First-principles data

Ta2Hf5 (space group I4/mmm)
functional: optB88-vdW
average volume per atom: 21.0 Å³ per atom

FeCu2Ga4 (space group I4/mmm), -2% biaxial strain in the (100) plane
functional: DFT (r2SCAN)
density of states within about 0.2 eV of the Fermi energy: 0.462 states/eV per atom
strain energy: 9.460 meV/atom
mean in-plane stress (negative in compression): -5.643 GPa

Co-Rh-Ni-Zn compound Co₂RhNi₃Zn₆ (space group Immm)
functional: DFT (r2SCAN)
remark: without LO-TO splitting
maximum zone-center phonon frequency (no LO-TO splitting): 282 cm⁻¹

Fe₂BiSbO₈ (space group Immm), +0.8% uniaxial strain along [100]
functional: BLYP
maximum site-projected spin moment: 3.820 μ_B

bismuth niobium oxide (BiNbO₄) (space group C2/c)
functional: DFT (PBEsol)
low-frequency dielectric constant: 50.8
experiment: BiNbO4 (phase not stated): static permittivity = 43 (ceramic, at 4.3 GHz)

LaGeN₂F (space group Cmcm), -2.4% uniaxial strain along [100], other dimensions held
functional: PBEsol+D3
strain energy: 3.600 meV/atom
uniaxial normal stress (compression negative): -3.284 GPa

SrPdNi4 (space group P-6m2)
functional: PET-OMat-S (machine-learned potential)
bulk modulus K: 109 GPa

titanium fluoride (TiF) (space group R3̄m), at 3 GPa
functional: HSE06+D3(BJ)
remark: without LO-TO splitting
maximum zone-center phonon frequency (no LO-TO splitting): 583 cm⁻¹

barium nickel oxide (BaNiO₃) (space group P6₃mc), +2% biaxial strain in the (0001) plane, other dimensions held
functional: DFT (r2SCAN)
remark: doubtful
strain energy: 7.350 meV/atom
mean in-plane stress (negative in compression): 4.231 GPa

SeO₃ (space group P2₁/c)
functional: optPBE-vdW
lowest zone-center optical phonon frequency (negative if imaginary): 41.80 cm⁻¹

CuAl (space group Pm-3m), +2.4% biaxial strain in the (001) plane, other dimensions held
functional: DFT (PBEsol)
remark: doubtful
strain energy: 9.606 meV/atom

ZnGa2SnN4 (space group I-42m)
functional: PET-MAD-S 1.6+D3(BJ) (machine-learned potential)
lowest zone-center optical phonon frequency (negative if imaginary): 167.9 cm⁻¹
mean κ_lat (T = 300 K): 75.26 W/(m K)
in-plane (⊥ c) lattice thermal conductivity at 300 K: 77.00 W/(m K)
κL,c(300 K): 71.78 W/(m K)
mean κ_lat of the monoisotopic crystal at T = 300 K: 88.58 W/(m K)